Computed values

crystal, symmetry, case, method, remark, result, lab value
tetragonal NiRb2Br5, No. 107, -, PBEsol, -, crystallographic density D_x 4.011 g/cc; ⟨d_NN⟩ 2.654 angstrom; a-axis lattice constant 7.429 angstrom; c-axis lattice parameter 9.439 angstrom; average distance from the Rb site to its 10 nearest neighbors 3.581 angstrom, -
monoclinic Mg2CdSO2, No. 8, -, r2SCAN, -, crystallographic density D_x 3.931 g/cc; ⟨d_NN⟩ 2.082 angstrom; a-axis lattice constant 18.30 angstrom; unit-cell parameter b 3.577 angstrom; c-axis lattice parameter 5.997 angstrom; cell angle beta (conventional cell) 104.3 deg, -
orthorhombic PbClI, No. 62, -, r2SCAN+rVV10, -, crystallographic density D_x 6.803 g/cc; ⟨d_NN⟩ 3.086 angstrom; a-axis lattice constant 8.140 angstrom; unit-cell parameter b 4.609 angstrom; c-axis lattice parameter 9.617 angstrom; Pb-site bond distance averaged over the first neighbor shell 2.924 angstrom, -
monoclinic CsFr2HF2, No. 12, -, r2SCAN, -, crystallographic density D_x 5.688 g/cc; ⟨d_NN⟩ 3.068 angstrom; a-axis lattice constant 22.93 angstrom; unit-cell parameter b 4.389 angstrom; c-axis lattice parameter 7.600 angstrom; cell angle beta (conventional cell) 109.4 deg, -
monoclinic Ga2AuPt3Mg4, No. 5, -, r2SCAN, -, crystallographic density D_x 9.545 g/cc; ⟨d_NN⟩ 2.601 angstrom; a-axis lattice constant 8.866 angstrom; unit-cell parameter b 5.482 angstrom; c-axis lattice parameter 8.275 angstrom; cell angle beta (conventional cell) 118.2 deg, -
tetragonal Pd3Cu, No. 139, -, r2SCAN, -, crystallographic density D_x 11.23 g/cc; ⟨d_NN⟩ 2.695 angstrom; a-axis lattice constant 3.811 angstrom; c-axis lattice parameter 7.794 angstrom; average distance from the Cu site to its 12 nearest neighbors 2.715 angstrom, -
SrLiBi, P63/mmc, -, r2SCAN, -, crystallographic density D_x 5.670 g/cc; ⟨d_NN⟩ 3.063 angstrom; a-axis lattice constant 4.886 angstrom; c-axis lattice parameter 8.600 angstrom; average distance from the Li site to its 3 nearest neighbors 2.821 angstrom, -
monoclinic Cd2ZnGe3As6, No. 5, -, r2SCAN, -, crystallographic density D_x 5.427 g/cc; ⟨d_NN⟩ 2.479 angstrom; a-axis lattice constant 13.22 angstrom; unit-cell parameter b 5.724 angstrom; c-axis lattice parameter 8.268 angstrom; cell angle beta (conventional cell) 110.5 deg, -
Sc2H2O2SeS, Pm, -, r2SCAN, -, crystallographic density D_x 3.180 g/cc; ⟨d_NN⟩ 1.598 angstrom; a-axis lattice constant 6.020 angstrom; unit-cell parameter b 3.570 angstrom; c-axis lattice parameter 6.041 angstrom; cell angle beta (conventional cell) 109.1 deg, -
Cd4S3Te, Cmmm, -, r2SCAN, -, crystallographic density D_x 6.287 g/cc; ⟨d_NN⟩ 2.766 angstrom; a-axis lattice constant 7.973 angstrom; unit-cell parameter b 11.25 angstrom; c-axis lattice parameter 3.966 angstrom; average distance from the Cd site to its 6 nearest neighbors 2.813 angstrom, -
LaSc2In2N5, Imm2, -, r2SCAN, -, crystallographic density D_x 6.582 g/cc; ⟨d_NN⟩ 2.266 angstrom; a-axis lattice constant 3.339 angstrom; unit-cell parameter b 4.729 angstrom; c-axis lattice parameter 16.88 angstrom; average distance from the La site to its 6 nearest neighbors 2.503 angstrom, -
Ca2Cd2ZnTe5, R3m, -, HSE06, -, crystallographic density D_x 4.472 g/cc; ⟨d_NN⟩ 2.831 angstrom; a-axis lattice constant 4.681 angstrom; c-axis lattice parameter 59.20 angstrom; average distance from the Ca site to its 4 nearest neighbors 3.020 angstrom, -
tetragonal lutetium tantalate, No. 88, -, r2SCAN, -, crystallographic density D_x 9.736 g/cc; ⟨d_NN⟩ 1.954 angstrom; a-axis lattice constant 5.147 angstrom; c-axis lattice parameter 10.81 angstrom; minimum nearest-neighbour distance for Ta 1.886 angstrom, LuTaO4 (phase not stated): density 9.75 g/cm³
RbYSeTe, R3m, -, r2SCAN, -, crystallographic density D_x 4.647 g/cc; ⟨d_NN⟩ 3.103 angstrom; a-axis lattice constant 4.365 angstrom; c-axis lattice parameter 24.75 angstrom; average distance from the Rb site to its 6 nearest neighbors 3.544 angstrom, -
tetragonal RaBaTe6, No. 81, -, PBEsol, -, crystallographic density D_x 6.939 g/cc; ⟨d_NN⟩ 3.101 angstrom; a-axis lattice constant 7.943 angstrom; c-axis lattice parameter 4.282 angstrom; mean nearest-neighbour (NN) distance of radium for a coordination number of 14 3.817 angstrom; mean nearest-neighbour (NN) distance of barium for a coordination number of 14 3.781 angstrom, -
merenskyite (palladium ditelluride), -, -, r2SCAN+D3(BJ), -, crystallographic density D_x 8.238 g/cc; ⟨d_NN⟩ 2.710 angstrom; a-axis lattice constant 4.048 angstrom; c-axis lattice parameter 5.137 angstrom; average distance from the Te site to its 3 nearest neighbors 2.710 angstrom, "density 8.3 g/cm³ (Cd(OH)2 (C6) type, single crystal, X-ray density), a = 4.037, c = 5.126 Å (Cd(OH)2 type, 293 K, X-ray powder diffraction)"
orthorhombic Zr6SeS3, No. 38, -, r2SCAN+D3(BJ), -, crystallographic density D_x 6.093 g/cc; ⟨d_NN⟩ 2.645 angstrom; a-axis lattice constant 5.044 angstrom; unit-cell parameter b 5.044 angstrom; c-axis lattice parameter 15.48 angstrom; mean nearest-neighbour (NN) distance of selenium for a coordination number of 5 2.718 angstrom, -
hexagonal Hg2MgSe3, No. 186, -, r2SCAN, -, crystallographic density D_x 6.437 g/cc; ⟨d_NN⟩ 2.631 angstrom; a-axis lattice constant 4.325 angstrom; c-axis lattice parameter 21.10 angstrom; average distance from the Hg site to its 4 nearest neighbors 2.670 angstrom, -
orthorhombic Cu2W2NbTa3, No. 25, -, r2SCAN, -, crystallographic density D_x 14.72 g/cc; ⟨d_NN⟩ 2.739 angstrom; a-axis lattice constant 3.253 angstrom; unit-cell parameter b 6.511 angstrom; c-axis lattice parameter 6.021 angstrom; average distance from the Cu site to its 8 nearest neighbors 2.740 angstrom, -
CrGa, P213, -, r2SCAN, not the ground state; doubtful, crystallographic density D_x 7.649 g/cc; ⟨d_NN⟩ 2.398 angstrom; a-axis lattice constant 4.728 angstrom; average distance from the Cr site to its 13 nearest neighbors 2.706 angstrom, -
monoclinic Zn4Mg2S2TeSe3, No. 5, -, r2SCAN, -, crystallographic density D_x 4.318 g/cc; ⟨d_NN⟩ 2.449 angstrom; a-axis lattice constant 5.748 angstrom; unit-cell parameter b 17.20 angstrom; c-axis lattice parameter 5.746 angstrom; cell angle beta (conventional cell) 90.24 deg, -
beta1-Cu3Al, Fm-3m, +2% uniaxial strain along [001], r2SCAN, -, crystallographic density D_x 7.468 g/cc; ⟨d_NN⟩ 2.505 angstrom; shortest Cu nearest-neighbour distance 2.505 angstrom; longest Cu–X distance (X = first-shell neighbor) 2.505 angstrom; mean lateral strain ε_lat -0.926 %, -
tetragonal AlSnMg6, No. 123, -, r2SCAN, -, crystallographic density D_x 2.826 g/cc; ⟨d_NN⟩ 3.080 angstrom; a-axis lattice constant 4.414 angstrom; c-axis lattice parameter 8.792 angstrom; average distance from the Sn site to its 12 nearest neighbors 3.150 angstrom, -
Hg4SiGe3Se4, Cm, -, PBEsol, -, crystallographic density D_x 7.904 g/cc; ⟨d_NN⟩ 2.654 angstrom; a-axis lattice constant 10.98 angstrom; unit-cell parameter b 7.456 angstrom; c-axis lattice parameter 7.004 angstrom; cell angle beta (conventional cell) 90.14 deg, -
orthorhombic ruthenium disulfide, No. 58, -, HSE06, -, crystallographic density D_x 6.084 g/cc; ⟨d_NN⟩ 2.211 angstrom; a-axis lattice constant 4.500 angstrom; unit-cell parameter b 5.607 angstrom; c-axis lattice parameter 3.574 angstrom; average distance from the S site to its 4 nearest neighbors 2.295 angstrom, "RuS2 (C2 type, Pa-3): density 6.14 g/cm³"
rhombohedral In3B2P2Sb3, No. 160, -, r2SCAN, -, crystallographic density D_x 5.322 g/cc; ⟨d_NN⟩ 2.418 angstrom; a-axis lattice constant 4.069 angstrom; c-axis lattice parameter 51.78 angstrom; average distance from the B site to its 4 nearest neighbors 2.387 angstrom, -
trigonal Zn6SeS5, No. 157, -, r2SCAN, -, crystallographic density D_x 4.357 g/cc; ⟨d_NN⟩ 2.341 angstrom; a-axis lattice constant 6.644 angstrom; c-axis lattice parameter 6.295 angstrom; mean nearest-neighbour (NN) distance of sulfur for a coordination number of 4 2.337 angstrom; mean nearest-neighbour (NN) distance of selenium for a coordination number of 4 2.439 angstrom, -
hexagonal Hf4C2AsSe, No. 187, -, r2SCAN, -, crystallographic density D_x 11.69 g/cc; ⟨d_NN⟩ 2.422 angstrom; a-axis lattice constant 3.434 angstrom; c-axis lattice parameter 12.40 angstrom; average distance from the Hf site to its 3 nearest neighbors 2.320 angstrom, -
AgAuGe2Se2S4, Cm, -, rVV10, -, crystallographic density D_x 5.060 g/cc; ⟨d_NN⟩ 2.357 angstrom; a-axis lattice constant 13.61 angstrom; unit-cell parameter b 3.655 angstrom; c-axis lattice parameter 9.762 angstrom; cell angle beta (conventional cell) 95.56 deg, -
Ga3N2Sb, Cm, -, r2SCAN, -, crystallographic density D_x 6.107 g/cc; ⟨d_NN⟩ 2.042 angstrom; a-axis lattice constant 17.38 angstrom; unit-cell parameter b 3.188 angstrom; c-axis lattice parameter 7.092 angstrom; cell angle beta (conventional cell) 96.56 deg, -
stannite HgCu2SiTe4, No. 121, -, r2SCAN, -, crystallographic density D_x 6.418 g/cc; ⟨d_NN⟩ 2.596 angstrom; a-axis lattice constant 6.151 angstrom; c-axis lattice parameter 11.84 angstrom; average distance from the Si site to its 4 nearest neighbors 2.556 angstrom, "density 6.551 g/cm³ (stannite, 300 K, X-ray), a = 6.092, c = 11.831 Å (tetragonal)"
rhombohedral CuMn2Y, No. 160, -, PBEsol, -, crystallographic density D_x 6.790 g/cc; ⟨d_NN⟩ 2.444 angstrom; c-axis lattice parameter 15.10 angstrom; average distance from the Cu site to its 6 nearest neighbors 2.439 angstrom, -